Simulation summary

With harmonic transition-state theory on RPBE//rev-vdW-DF2, we obtain for SiHBr₃* dissociation to SiHBr₂* + Br* at the (110) surface of molybdenum (remark: it probably has a faster way to split) a base-10 logarithm of the per-site reverse rate constant in s⁻¹ at 300 °C and unit coverages of -9.9 and a reactive sticking coefficient at 300 °C (log10) of -7.2.
Calculations on the dissociation step *SiCl₂(CH₃)₂ → *SiCl₂CH₃ + *CH₃ on the (0001) facet of Ru with harmonic transition-state theory on RPBE//rev-vdW-DF2 (remark: the path may rise further; only an estimate, as no saddle converged; further bonds break past the saddle) yield a base-10 logarithm of the per-site reverse rate constant in s⁻¹ at 300 °C and unit coverages of 1.0 and a reactive sticking coefficient at 300 °C (log10) of -12.2.
With harmonic transition-state theory on RPBE//rev-vdW-DF2, we obtain for the reaction SiH3N(CH3)2* → SiH2N(CH3)2* + H* on Si-terminated ZrSi2(021) (axes c < a < b) (remark: DFT didn't follow the whole path) a base-10 logarithm of the per-site reverse rate constant in s⁻¹ at 300 °C and unit coverages of -0.2 and a reactive sticking coefficient at 300 °C (log10) of -9.1.
With harmonic transition-state theory on r²SCAN+rVV10//rev-vdW-DF2, we obtain for the dissociation of adsorbed Ta(CH₃O)₄ into adsorbed Ta(CH₃O)₃ and CH₃O on the Si-terminated TaSi₂(101̄2) surface (remark: the same calculation in rev-vdW-DF2 missed its lab check on barriers; the surface itself rearranges) a base-10 logarithm of the per-site reverse rate constant in s⁻¹ at 300 °C and unit coverages of 3.6.
With harmonic transition-state theory on rev-vdW-DF2, we obtain for the elementary step PF₂* → PF* + F* at the Al/Ir-terminated (110) surface of IrAl (remark: this method missed its lab check on barriers; an adsorbate has partly split; the saddle has no imaginary mode on a rigid slab; an earlier saddle may be higher) a base-10 logarithm of the per-site reverse rate constant in s⁻¹ at 300 °C and unit coverages of 11.2.
With harmonic transition-state theory on optB88-vdW//rev-vdW-DF2, we obtain for the reaction Mo(NH2)Br* + H* → Mo(NH2)* + HBr* on Mo/N-terminated β-Mo2N(001) (remark: the same calculation in rev-vdW-DF2 missed its lab check on barriers; the saddle is only one stage's, and another may be higher; DFT didn't follow the whole path) a base-10 logarithm of the per-site reverse rate constant in s⁻¹ at 300 °C and unit coverages of 13.1.
With harmonic transition-state theory on r²SCAN+rVV10//rev-vdW-DF2, we obtain for the reaction Si₂H₆* + I* → SiH₃SiH₂* + HI* on the Cu(111) surface (remark: the same calculation in rev-vdW-DF2 missed its lab check on barriers; close to its periodic image, so may depend on the cell's size; only an estimate, as no saddle converged) a base-10 logarithm of the per-site reverse rate constant in s⁻¹ at 300 °C and unit coverages of 11.4.
Calculations on dissociation of adsorbed SiH₃Br into SiH₃* and Br* on Si-terminated t-MoSi₂(112) (tetragonal) with harmonic transition-state theory on RPBE//rev-vdW-DF2 yield a base-10 logarithm of the per-site reverse rate constant in s⁻¹ at 300 °C and unit coverages of -2.8 and a reactive sticking coefficient at 300 °C (log10) of -8.4.
With harmonic transition-state theory on RPBE//rev-vdW-DF2, we obtain for bond cleavage in SiH₄* giving SiH₃* + H* on Si-terminated C54-TiSi₂(111) after preadsorption of 7.3 Cl atoms nm⁻² (slab cell with a surface area of 1.36 nm²) (remark: the surface itself rearranges; the layer rearranges into a lower form than its reference; an adsorbed state may be short-lived; the layer has a lower arrangement that the search missed; counts from the reactant's rearranged layer; the top may be too high, as its layer is in a higher form than the reactant's; may include a further rebuilding of the surface) a base-10 logarithm of the per-site reverse rate constant in s⁻¹ at 300 °C and unit coverages of -0.4.
With harmonic transition-state theory on r²SCAN+rVV10//rev-vdW-DF2, we obtain for the dissociation of Al(CH₃CH(CH₂)CH₃)2(Me-amd)* into Al(CH₃CH(CH₂)CH₃)2* and Me-amd* on Al/Co-terminated CoAl(110) (Me-amd: N,N'-dimethylacetamidinate) (remark: the same calculation in rev-vdW-DF2 missed its lab check on barriers; the slab's lower magnetic state isn't used) a base-10 logarithm of the per-site reverse rate constant in s⁻¹ at 300 °C and unit coverages of 6.5 and a reactive sticking coefficient at 300 °C (log10) of 0.0.
With harmonic transition-state theory on RPBE//rev-vdW-DF2, we obtain for Al(CH₃)₂* + TiF₄* -> Al(CH₃)₂F* + TiF₃* on γ-TiAl(110) with Al termination (remark: may include the slab's own magnetism) a base-10 logarithm of the per-site reverse rate constant in s⁻¹ at 300 °C and unit coverages of 9.6.
Calculations on the elementary step Si₂H₆* → SiH₃SiH₂* + H* at the Co/Si-terminated (110) surface of CoSi₂ with harmonic transition-state theory on rev-vdW-DF2 (remark: this method missed its lab check on barriers; a bond is so stretched that an adsorbate may be little more than its pieces; it probably has a faster way to split; no saddle was found on the path; a reactant or product has no intact minimum; further bonds break past the saddle) yield a base-10 logarithm of the per-site reverse rate constant in s⁻¹ at 300 °C and unit coverages of -0.3.
Calculations on the reaction Si3H8* → SiH3SiHSiH3* + H* on Co/Si-terminated CoSi(100) with harmonic transition-state theory on r²SCAN+rVV10//rev-vdW-DF2 (remark: the same calculation in rev-vdW-DF2 missed its lab check on barriers; it probably has a faster way to split; no saddle was found on the path; the slab's lower magnetic state isn't used) yield a base-10 logarithm of the per-site reverse rate constant in s⁻¹ at 300 °C and unit coverages of 7.4 and a reactive sticking coefficient at 300 °C (log10) of 0.0.
Calculations on BHOC(CH₃)(CHC(CH₃)(O))* → BOC(CH₃)(CHC(CH₃)(O))* + H* on Rh(111) with harmonic transition-state theory on RPBE//rev-vdW-DF2 yield a base-10 logarithm of the per-site reverse rate constant in s⁻¹ at 300 °C and unit coverages of 11.0.
With harmonic transition-state theory on RPBE//rev-vdW-DF2, we obtain for the reaction Al(C2H5)(acac)* → Al(C2H5)* + acac* on Al-terminated θ-CuAl2(001) (acac: acetylacetonate) (remark: the surface itself rearranges; DFT didn't follow the whole path) a base-10 logarithm of the per-site reverse rate constant in s⁻¹ at 300 °C and unit coverages of 7.7.
With harmonic transition-state theory on r²SCAN+rVV10//rev-vdW-DF2, we obtain for NbBr₂(ads) → NbBr(ads) + Br(ads) on Si-terminated NbSi₂(101̄2) (remark: the same calculation in rev-vdW-DF2 missed its lab check on barriers) a base-10 logarithm of the per-site reverse rate constant in s⁻¹ at 300 °C and unit coverages of 8.3.
Calculations on the conversion of H₂O* + I* to HI* + OH* on the Si-terminated (011) slab of RhSi in the MnP structure (unit cell with b < a < c) with harmonic transition-state theory on RPBE//rev-vdW-DF2 (remark: the saddle is mainly another motion than the bond's breaking) yield a base-10 logarithm of the per-site reverse rate constant in s⁻¹ at 300 °C and unit coverages of 11.7.
Calculations on Si-Si bond scission in adsorbed Si₂ to give 2 Si* on Ir(111) with harmonic transition-state theory on r²SCAN+rVV10//rev-vdW-DF2 (remark: the same calculation in rev-vdW-DF2 missed its lab check on barriers; an earlier saddle may be higher; a reactant or product has no intact minimum) yield a base-10 logarithm of the per-site reverse rate constant in s⁻¹ at 300 °C and unit coverages of 9.1.
Calculations on the dissociation of cyclo[CH(SiH)CHCHCHCH]* into cyclo[CH(Si)CHCHCHCH]* and H* on Sc/Si-terminated ScSi(010) (c < a < b setting) with harmonic transition-state theory on rev-vdW-DF2 (remark: this method missed its lab check on barriers) yield a base-10 logarithm of the per-site reverse rate constant in s⁻¹ at 300 °C and unit coverages of 8.0.
Calculations on the reaction SiH3* → SiH2* + H* on Ni/Si-terminated NiSi(010) (axes b < a < c) with harmonic transition-state theory on rev-vdW-DF2 (remark: this method missed its lab check on barriers) yield a base-10 logarithm of the per-site reverse rate constant in s⁻¹ at 300 °C and unit coverages of 3.5.
Calculations on ZnF₂* dissociation to ZnF* + F* at the (110) surface of tungsten with harmonic transition-state theory on r²SCAN+rVV10//rev-vdW-DF2 (remark: the same calculation in rev-vdW-DF2 missed its lab check on barriers; no saddle, as the path falls straight to the products) yield a base-10 logarithm of the per-site reverse rate constant in s⁻¹ at 300 °C and unit coverages of 10.1 and a reactive sticking coefficient at 300 °C (log10) of 0.0.